With DFT-PBEsol, we obtain for random substitution of titanium by silicon in TiSi2 (Cmcm) (Ti-site fraction 36%, overall site fraction 12.1/100) (remark: the lattice partly rebuilt itself on relaxing; not fully relaxed) a density of states at the Fermi level of 0.34 states/(eV atom).